Calculated properties

With RPBE at r²SCAN's lattice, we obtain for the C_O defect in o-HfO2 (space group Pca2_1) (net charge -2, oxygen site of coordination number 4, defect symmetry C1) a mean distance from C to 4 Hf neighbours (for the defect's C) of 2.101 Å.